First-principles data

transition-state theory on optB88-vdW//r²SCAN+rVV10 gives HfCl4 adsorbed on a full inhibitor layer of CF3COOH (bound by CF3COOH → C2O2F3* + ½ H2; 6.3 per nm²) on clean Ru(0001) surface (1.57 nm² slab cell, gas phase at 10 Pa) (remark: not checked against measurements; with estimated vibrations) a lg θeq for molecular adsorption at 250 °C, with no reactions considered of -9.1.
transition-state theory on optB88-vdW//r²SCAN+rVV10 gives Mo(C6H6)2 adsorbed on a-SiO₂ with a surface OH coverage of 4.1 per nm² (1.45 nm² slab cell, gas phase at 10 Pa) (remark: not checked against measurements; a structure isn't fully relaxed; one patch of a glass that a learned potential made; the slab has a lower form) a lg θeq for molecular adsorption at 250 °C, with no reactions considered of -2.3.
transition-state theory on r²SCAN+rVV10 predicts that (cyclopentadienyl)tris(dimethylamido)hafnium adsorbed on a full inhibitor layer of methanesulfonic acid (bound by MeSO3H + NH2* → CH3SO3* + NH3; 3.4 per nm²), less one molecule per cell, on amorphous Si₃N₄ with surface densities of 4.3 NH₂ and 4.3 NH per nm² (1.16 nm² slab cell, gas phase at 10 Pa) (remark: not checked against measurements; one patch of a glass that a learned potential made; the slab has a lower form; with estimated vibrations) has a lg θeq for molecular adsorption at 250 °C, with no reactions considered of -6.8.
transition-state theory on optB88-vdW//r²SCAN+rVV10 predicts that HfCl4 adsorbed on a full inhibitor layer of trimethoxy(propyl)silane (bound by Si(nPr)(OMe)3 + H* → SiC5H13O2* + CH4O; 2.0 per nm²), less one molecule per cell, on a-TiO₂ with a surface OH coverage of 4.1 per nm² (1.46 nm² slab cell, gas phase at 10 Pa) (remark: not checked against measurements; one patch of a glass that a learned potential made; with estimated vibrations) has a lg θeq for molecular adsorption at 250 °C, with no reactions considered of 0.0.
transition-state theory on HSE06-D3(BJ)//r²SCAN+rVV10 predicts that HfCl4 adsorbed on amorphous InGaZnO4 with 6.9 OH per nm² (1.16 nm² cell, gas at 10 Pa) (remark: not checked against measurements; includes a rearrangement of the surface; one patch of a glass that a learned potential made; the adsorbed molecule has a nearly broken bond; the slab has a lower form) has a lg θeq for molecular adsorption at 250 °C, with no reactions considered of 0.0.
transition-state theory on optB88-vdW//r²SCAN+rVV10 gives tricarbonyl(trimethylenemethane)ruthenium adsorbed on a full inhibitor layer of hexafluoroacetylacetone (enol) (bound by Hhfac → C5HO2F6* + ½ H2; 2.7 per nm²), less one molecule per cell, on clean Cu(111) surface (1.48 nm² slab cell, gas phase at 10 Pa) (remark: not checked against measurements; the inhibitors move aside, over an unknown barrier; with estimated vibrations) a lg θeq for molecular adsorption at 250 °C, with no reactions considered of -6.2.
transition-state theory on rev-vdW-DF2//r²SCAN+rVV10 gives MoCl5 adsorbed on a full inhibitor layer of p-toluidine (bound by toluidine → C7H8N* + ½ H2; 2.0 per nm²) on clean Mo(110) surface (1.54 nm² slab cell, gas phase at 10 Pa) (remark: not checked against measurements; the adsorbed precursor is ionized, so this holds only at about one per cell; with estimated vibrations) a lg θeq for molecular adsorption at 400 °C, with no reactions considered of 0.0.
transition-state theory on ωB97M-V//r²SCAN+rVV10 predicts that W(CO)6 adsorbed on a full inhibitor layer of (dimethylamino)trimethylsilane (bound by SiMe3(NMe2) + H* → SiC3H9* + C2H7N; 2.7 per nm²), less one molecule per cell, on a-Al₂O₃ with a surface OH coverage of 7.2 per nm² (1.11 nm² slab cell, gas phase at 10 Pa) (remark: not checked against measurements; one patch of a glass that a learned potential made; the slab has a lower form; with estimated vibrations) has a lg θeq for molecular adsorption at 250 °C, with no reactions considered of -6.2.
transition-state theory on r²SCAN+rVV10 predicts that MoOCl4 adsorbed on a full inhibitor layer of acetylacetone (enol) (bound by Hacac → C5H7O2* + ½ H2; 3.4 per nm²), less one molecule per cell, on bare TiN(100) (1.78 nm² cell, gas at 10 Pa) (remark: not checked against measurements; its electronic state is in doubt; with estimated vibrations) has a lg θeq for molecular adsorption at 400 °C, with no reactions considered of 0.0.
transition-state theory on rev-vdW-DF2//r²SCAN+rVV10 predicts that HfCl4 adsorbed on a full inhibitor layer of (dimethylamino)trimethylsilane (bound by SiMe3(NMe2) → SiC5H14N* + ½ H2; 2.0 per nm²) on clean W(110) surface (1.48 nm² slab cell, gas phase at 10 Pa) (remark: not checked against measurements; it binds more strongly between the inhibitors; with estimated vibrations) has a lg θeq for molecular adsorption at 250 °C, with no reactions considered of -10.3.
transition-state theory on HSE06-D3(BJ)//r²SCAN+rVV10 predicts that MoO2Cl2 adsorbed on Si(100)-(2×1), with one Cl on each dimer atom (1.18 nm² cell, gas at 10 Pa) (remark: not checked against measurements) has a lg θeq for molecular adsorption at 250 °C, with no reactions considered of -9.2.
transition-state theory on ωB97M-V//r²SCAN+rVV10 gives ethanol adsorbed on hydroxylated ZrO₂(1̄11) in the monoclinic phase, with 4.5 bridging OH/nm² (1.33 nm² slab cell, gas phase at 10 Pa) (remark: not checked against measurements; includes a rearrangement of the surface) a lg θeq for molecular adsorption at 250 °C, with no reactions considered of -0.5.
transition-state theory on r²SCAN+rVV10 predicts that HfCl4 adsorbed on a full inhibitor layer of butylamine (bound by BuNH2 + OH* → C4H10N* + H2O; 4.2 per nm²), less one molecule per cell, on a-HfO₂ with a surface OH coverage of 6.7 per nm² (1.19 nm² slab cell, gas phase at 10 Pa) (remark: not checked against measurements; one patch of a glass that a learned potential made; with estimated vibrations) has a lg θeq for molecular adsorption at 250 °C, with no reactions considered of 0.0.
transition-state theory on rev-vdW-DF2//r²SCAN+rVV10 predicts that tricarbonyl(trimethylenemethane)ruthenium adsorbed on a full inhibitor layer of (dimethylamino)trimethylsilane (bound by SiMe3(NMe2) + H* → SiC3H9* + C2H7N; 2.8 per nm²), less one molecule per cell, on Cu₂O(100) with a bridging OH density of 5.6 nm⁻², as a model of the native oxide on Cu (1.43 nm² slab cell, gas phase at 10 Pa) (remark: not checked against measurements; with estimated vibrations) has a lg θeq for molecular adsorption at 250 °C, with no reactions considered of -8.9.
transition-state theory on ωB97M-V//r²SCAN+rVV10 predicts that dichlorobis(cyclopentadienyl)hafnium adsorbed on amorphous WO3 with 4.1 OH per nm² (a model of tungsten's native oxide) (1.46 nm² cell, gas at 10 Pa) (remark: not checked against measurements; one patch of a glass that a learned potential made) has a lg θeq for molecular adsorption at 250 °C, with no reactions considered of -4.6.
transition-state theory on optB88-vdW//r²SCAN+rVV10 gives methylsilane adsorbed on pristine Ge(100) with tilted dimers in a p(2×2) arrangement (1.28 nm² slab cell, gas phase at 10 Pa) (remark: not checked against measurements) a lg θeq for molecular adsorption at 250 °C, with no reactions considered of -7.2.